DFT results

crystal, symmetry, system, functional, electronic density of states near the Fermi level (within about 0.2 eV) [states/eV per atom]
Ag5Cu (010) surface, No. 38, film thickness 7.0 Å, HSE06, 0.269
TaW2Mo, P4mm, "(110) surface, 9.0 Å film", r2SCAN+D3(BJ)-ATM, 0.647